[harmonic transition-state theory on optB88-vdW//rev-vdW-DF2] the reaction CH2CC* + O* → CHCC* + OH* on Ir(211) (remark: the same calculation in rev-vdW-DF2 missed its lab check on barriers): log₁₀(k1/s⁻¹), forward step, per site with θ = 1 for each adsorbed reactant, T = 200 °C = -7.7, log₁₀(k1/s⁻¹), forward step, per site with θ = 1 for each adsorbed reactant, T = 300 °C = -4.0, log₁₀(k1/s⁻¹), forward step, per site with θ = 1 for each adsorbed reactant, T = 400 °C = -1.4, log₁₀(k_−1/s⁻¹), reverse step, per site with θ = 1 for each reacting adsorbate, T = 300 °C = 0.8
[harmonic transition-state theory on RPBE//rev-vdW-DF2] the reaction CH3C(CH2)N* → CH3C(CH)N* + H* on Al/Ni-terminated NiAl(110): log10 k_fwd (s⁻¹) at 200 °C = 6.3, log10 k_fwd (s⁻¹) at 300 °C = 7.5, log10 k_fwd (s⁻¹) at 400 °C = 8.3, log₁₀(k_−1/s⁻¹), reverse step, per site with θ = 1 for each reacting adsorbate, T = 300 °C = 8.2
[harmonic transition-state theory on rev-vdW-DF2] surface dissociation step CH3CCHCCH2* + * → CH3CCHCCH* + H* on Ni/Si-terminated NiSi(111) (remark: this method missed its lab check on barriers): log10 k_fwd (s⁻¹) at 200 °C = 4.3, log10 k_fwd (s⁻¹) at 300 °C = 6.0, log10 k_fwd (s⁻¹) at 400 °C = 7.1, log₁₀(k_−1/s⁻¹), reverse step, per site with θ = 1 for each reacting adsorbate, T = 300 °C = 3.1
[harmonic transition-state theory on rev-vdW-DF2] the reaction Ni(CH2CHCH2)(Cp)* → Ni(CH2CHCH)(Cp)* + H* on Si-terminated NiSi2(111) (remark: this method missed its lab check on barriers): log10 k_fwd (s⁻¹) at 200 °C = 0.6, log10 k_fwd (s⁻¹) at 300 °C = 2.8, log10 k_fwd (s⁻¹) at 400 °C = 4.3, log₁₀(k_−1/s⁻¹), reverse step, per site with θ = 1 for each reacting adsorbate, T = 300 °C = -1.5, log10 of the reaction probability per gas-surface collision at 300 °C = -0.9